We ran HSE06 on Mg on Hf's site next to Si on Hf's site in monoclinic HfO2 in P21/c (charge -1, spin 1/2, about C1 symmetry, nucleus: Hf with 7 O at 2.03 to 2.33 Å, 3.51 Å from the atom with the most spin) (remark: this charge is never the stable one; the isotropic part lacks core polarization) and found that its isotropic ¹⁷⁷Hf hyperfine coupling a is -9.54 MHz and its axial ¹⁷⁷Hf hyperfine coupling b (A∥ = a + 2b) is 0.69 MHz.